LDA run on antiparallel bilayer of CdI2-type ZnBr2 on ZrSe2 sliding from AbC AcB to AbC BaC stacking, stacking notation starts at the bottom, capitals mark anions, common in-plane lattice imposed on the layers (remark: not checked against measurements; rough, as the gap is nearly or fully closed) finished: change in the electrostatic potential step (vacuum above minus below) = -122.0 mV, switchable 2D polarization (half the magnitude of the change in the vertical dipole per area) = 0.540 pC/m, sliding barrier (out of AbC AcB stacking) = 21.37 meV per unit cell, sliding barrier per area (out of AbC AcB stacking) = 1.817 meV/Å², sliding barrier (out of AbC BaC stacking) = 5.26 meV per unit cell, peak interlayer shear stress (out of AbC AcB stacking) = 373 MPa
HSE06-D3(BJ) on r²SCAN+rVV10 geometries run on an antiparallel bilayer of GaSe-type AlS on HfS2 sliding from AbC AccA to AbC BaaB stacking, sites lettered from the bottom, anions in capitals, strained to a common lattice (remark: not checked against measurements) finished: change in the electrostatic potential step (vacuum above minus below) = -15.3 mV, switchable 2D polarization (half the magnitude of the change in the vertical dipole per area) = 0.068 pC/m
LDA run on a bilayer of ZrSSe (Se-Zr-S from the bottom) on ZrSe2 sliding from AbC AbC to AbC BcA stacking, sites lettered from the bottom, anions in capitals, strained to a common lattice (remark: not checked against measurements; rough, as the gap is nearly or fully closed) finished: change in the electrostatic potential step (vacuum above minus below) = -9.1 mV, switchable 2D polarization (half the magnitude of the change in the vertical dipole per area) = 0.040 pC/m, sliding barrier (out of AbC AbC stacking) = 56.45 meV per unit cell, sliding barrier per area (out of AbC AbC stacking) = 4.807 meV/Å², sliding barrier (out of AbC BcA stacking) = 0.60 meV per unit cell, peak interlayer shear stress (out of AbC AbC stacking) = 784 MPa
HSE06-D3(BJ) on r²SCAN+rVV10 geometries run on bilayer of HfSSe (S-Hf-Se from the bottom) on HfSSe (Se-Hf-S from the bottom) sliding from AcB CaB to AcB AbC stacking, site order: bottom to top, uppercase = anion (remark: not checked against measurements) finished: change in the electrostatic potential step (vacuum above minus below) = 13.3 mV, switchable 2D polarization (half the magnitude of the change in the vertical dipole per area) = 0.059 pC/m
HSE06-D3(BJ) on r²SCAN+rVV10 geometries run on a bilayer of α-In2Se3-type In2S3 (fourfold side down) on α-In2Se3-type In2S3 (fourfold side up) sliding from AcBbA BcCaB to AcBbA CaAbC stacking, at -4% biaxial strain, sites lettered from the bottom, anions in capitals (remark: not checked against measurements; a layer's own planes slip at some shifts, so it may keep its form only by symmetry) finished: change in the electrostatic potential step (vacuum above minus below) = -6.9 mV, switchable 2D polarization (half the magnitude of the change in the vertical dipole per area) = 0.030 pC/m
HSE06-D3(BJ) on r²SCAN+rVV10 geometries run on bilayer of PtSSe (S-Pt-Se from the bottom) sliding from AbC AcB to AbC BaC stacking, site order: bottom to top, uppercase = anion (remark: not checked against measurements) finished: change in the electrostatic potential step (vacuum above minus below) = -184.4 mV, switchable 2D polarization (half the magnitude of the change in the vertical dipole per area) = 0.816 pC/m
optB86b-vdW run on bilayer of α-In2Se3-type Ga2Te3 (fourfold side down) on α-In2Se3-type Ga2Te3 (fourfold side up) sliding from AcBbA BcCaB to AcBbA CaAbC stacking, site order: bottom to top, uppercase = anion (remark: not checked against measurements; rough, as the gap is nearly or fully closed; a layer's own planes slip at some shifts, so it may keep its form only by symmetry) finished: change in the electrostatic potential step (vacuum above minus below) = 35.5 mV, switchable 2D polarization (half the magnitude of the change in the vertical dipole per area) = 0.157 pC/m
r²SCAN+rVV10 run on antiparallel bilayer of Sb2Te3 sliding from AbCaB CbAcB to AbCaB AcBaC stacking, site order: bottom to top, uppercase = anion (remark: not checked against measurements) finished: change in the electrostatic potential step (vacuum above minus below) = -89.5 mV, switchable 2D polarization (half the magnitude of the change in the vertical dipole per area) = 0.396 pC/m, interlayer binding energy = 19.98 meV/Å², sliding barrier = 28.29 meV per unit cell, sliding barrier per area = 1.798 meV/Å², peak interlayer shear stress = 369 MPa